MgSn3Cd2O6 [P4mm] (at 1.5 GPa) was studied in optB88-vdW, where its orientationally averaged effective hole mass (harmonic average) equals 0.822 m₀.